Simulation summary

Crystal	Space group	Theory	Result
Ga2SeS2	Imm2	r2SCAN + SOC	valence spin splitting 0.00 meV; conduction spin splitting 0.00 meV; conduction spin splitting coefficient α 0.17 eV Å
Mg3PtAu2	P4/mmm	r2SCAN	formation energy -0.70 eV/atom
CsRe₃O₆F₁₀	No. 2	r2SCAN	elastic constant (C44) 5.4 GPa; elastic constant (C55) 7.4 GPa; elastic constant (C66) 4.4 GPa; elastic constant (C14) 0.7 GPa; elastic constant (C15) -1.3 GPa; elastic constant (C16) 1.5 GPa
K₃GdV₂O₈	No. 11	r2SCAN	field gradient Vzz (Gd) -17.9 ×10²¹ V/m²; field gradient's asymmetry (Gd) 0.15; quadrupole coupling size (Gd) 551 MHz; highest NQR line (Gd) 277 MHz
La₂WTe₆O₁₈	No. 158	r2SCAN	r2SCAN gap without the coupling 3.02 eV
SrAsF5	Pbcm	r2SCAN	electrons per atom (filled shells, As 4s) 1.6; band centre from the valence band top (filled shells, As 4s) -6.58 eV; electrons per atom (filled shells, As 4p) 1.3; band centre from the valence band top (filled shells, As 4p) -4.34 eV; electrons per atom (filled shells, F 2p) 5.6; band centre from the valence band top (filled shells, F 2p) -3.26 eV
Ni₂FeGa	No. 123	r2SCAN	absorption of a small sphere in water (400 to 700 nm) 14 μm²/μm³; absorption of a small sphere in water (700 to 1350 nm) 5.5 μm²/μm³
ThPtAl	No. 189	r2SCAN	interband ε2 (0.5 eV) 49; interband ε2 (0.75 eV) 29; interband ε2 (1 eV) 31; interband ε2 (1.25 eV) 32; interband ε2 (1.5 eV) 34; interband ε2 (2 eV) 23
V₂Mo₃	No. 166	r2SCAN	permittivity at 633 nm (ε1) -1.9; permittivity at 633 nm (ε2) 30
ZrRuIrGa	No. 216	r2SCAN	colour CIELAB (L*) 77; colour CIELAB (a*) 2; colour CIELAB (b*) 9; colour CIELAB (C*) 9
KAgY₂Br₈	No. 10	r2SCAN+rVV10	formation energy -1.78 eV/atom
BiScO₃	No. 12	r2SCAN	hole mass (at 3° from c) 1.5 m_e; hole mass (along b) 1.8 m_e; hole mass (at 3° from the normal to the bc plane) 11 m_e
BaAl	No. 194	r2SCAN+rVV10	field gradient Vzz (Ba) -4.08 ×10²¹ V/m²; field gradient's asymmetry (Ba) 0.00; quadrupole coupling size (Ba) 23.3 MHz; highest NQR line (Ba) 11.6 MHz
Sc2Co3Ga9	C2/c	r2SCAN	plasma frequency 3.06 eV; rms Fermi velocity 3.58 ×10⁵ m/s; resistivity times mean free path 20.5 ×10⁻¹⁶ Ω m²; lowest plasma frequency 2.37 eV; highest plasma frequency 3.38 eV; resistivity times mean free path along best axis 17.4 ×10⁻¹⁶ Ω m²
RbAm(CO3)2	C2/c	r2SCAN	computed least direct gap 0.69 eV; computed band gap with spin-orbit coupling 0.42 eV
Ba₇InSb₂O₂	No. 139	r2SCAN+rVV10	field gradient Vzz (In) -11.6 ×10²¹ V/m²; field gradient's asymmetry (In) 0.63; quadrupole coupling size (In) 217 MHz; highest NQR line (In) 35.0 MHz; field gradient Vzz (Sb) -6.00 ×10²¹ V/m²; field gradient's asymmetry (Sb) 0.15
Y₅Ru₄In	No. 123	r2SCAN	interband ε2 (0.5 eV) 38; interband ε2 (0.75 eV) 13; interband ε2 (1 eV) 9.2; interband ε2 (1.25 eV) 18; interband ε2 (1.5 eV) 16; interband ε2 (2 eV) 13
KCu2TiCl8	P-1	r2SCAN+U+rVV10	hole mass (at 4° from the normal to the bc plane) 2.4 m_e; hole mass (along c) 6.4 m_e
RhO₂	No. 205	r2SCAN	field gradient Vzz (Rh) -5.14 ×10²¹ V/m²; field gradient's asymmetry (Rh) 0.00; field gradient Vzz (O) -8.64 ×10²¹ V/m²; field gradient's asymmetry (O) 0.00; quadrupole coupling size (O) 5.35 MHz; highest NQR line (O) 1.60 MHz
YAgZn	No. 194	r2SCAN	shear modulus 20.7 GPa; Young's modulus 56.4 GPa; Poisson ratio 0.37; density 6.91 g/cm³; hydrostatic bulk modulus 62.7 GPa; universal anisotropy index 1.1
LaPt₂AuSi	No. 129	r2SCAN	interband ε2 (0.5 eV) 85; interband ε2 (0.75 eV) 36; interband ε2 (1 eV) 27; interband ε2 (1.25 eV) 18; interband ε2 (1.5 eV) 14; interband ε2 (2 eV) 8.8
InSb₂Se	No. 8	r2SCAN+rVV10	nearest neighbours (Sb–Se) 2.64 Å; nearest neighbours (In–Se) 2.73 Å; nearest neighbours (Sb–Sb) 2.86 Å
Ti₅Co₆Zn	No. 71	r2SCAN	plasma frequency 2.77 eV; rms Fermi velocity 3.42 ×10⁵ m/s; resistivity times mean free path 23.8 ×10⁻¹⁶ Ω m²; lowest plasma frequency 2.41 eV; highest plasma frequency 3.03 eV; resistivity times mean free path along best axis 19.8 ×10⁻¹⁶ Ω m²
ZrTiN	C2/m	r2SCAN	bulk modulus 165 GPa
Hf₂Mn	No. 164	r2SCAN	states at the Fermi level per eV per atom of its element (Hf 5d) 0.36; states at the Fermi level per eV per atom of its element (Mn 3d) 0.27
V₅Mn	No. 74	r2SCAN	formation energy -0.06 eV/atom
Y₂MgPtO₆	No. 14	r2SCAN	electron mass (along b) 1.6 m_e; electron mass (at 10° from the normal to the ab plane) 4.3 m_e; electron mass (at 10° from a) 4.5 m_e
B2 YZn	-	r2SCAN	states at the Fermi level per eV per atom of its element (Y 4d) 1.47; states at the Fermi level per eV per atom of its element (Zn 3d) 0.023
RbAuF₄	No. 140	r2SCAN shifted to the HSE06 gap	refractive index at long wavelengths 1.55; electronic permittivity 2.40; refractive index at 589 nm 1.57; birefringence at long wavelengths 0.081; birefringence at 589 nm 0.087; Abbe number 49
Cs₆AuH₃Br₂	No. 12	r2SCAN+rVV10	field gradient Vzz (Br) 1.62 ×10²¹ V/m²; field gradient's asymmetry (Br) 0.16; quadrupole coupling size (Br) 12.1 MHz; highest NQR line (Br) 6.07 MHz
C6H9NO7S	P-1	r2SCAN+rVV10	mean electron effective mass 21.00 m_e
YMn12C6	R-3m	r2SCAN	field gradient Vzz (Y) -8.17 ×10²¹ V/m²; field gradient's asymmetry (Y) 0.00; field gradient Vzz (C) 1.31 ×10²¹ V/m²; field gradient's asymmetry (C) 0.69